First-principles data

(010) ordered Sn₀.₂₅Si₀.₇₅ surface [Fmm2], hydrogen-terminated film, 19.2 Å thick
functional: r2SCAN meta-GGA
ionization potential: 4.40 eV

(100) ε-AuSn₂ surface, 3.5 Å thick
functional: r2SCAN meta-GGA
remark: doubtful: it includes the strain energy of another functional's geometry
surface energy: 0.53 J/m²

O4 Se2 Ti3 [C2]
functional: HSEsol
computed widest gap near the Fermi level: 2.303 eV
computed gap between filled and empty levels: 2.303 eV

(001) ordered InP₀.₅As₀.₅ surface [P2₁3], 11.1 Å thick
functional: PBE+D3
remark: doubtful: it includes the strain energy of another functional's geometry
surface energy: 0.62 J/m²

ordered W₀.₅Mo₀.₅Al₅ [P312]
functional: DFT-LDA
lattice constant a: 4.851 Å
lattice constant c: 8.768 Å

Hf1 S8 Sn1 W2 [C2/m]
functional: r2SCAN meta-GGA
remark: doubtful: the cell and its end members may not have kept one structure
energy of mixing from WSnS4 and WHfS4 in the Imma structure: -6.763 meV/atom

ordered Cs₀.₅K₀.₅Cl [P2₁/m]
functional: DFT (PBEsol)
lattice constant a: 4.290 Å
lattice constant b: 6.008 Å
lattice constant c: 10.96 Å

Br1 Ge2 P1 [Pmn2₁], isolated sheet, layer number N = 1
functional: rev-vdW-DF2
mean distance to the nearest neighbour: 2.500 Å
height between the outermost atoms: 8.613 Å
lattice constant a: 3.758 Å
lattice constant b: 4.501 Å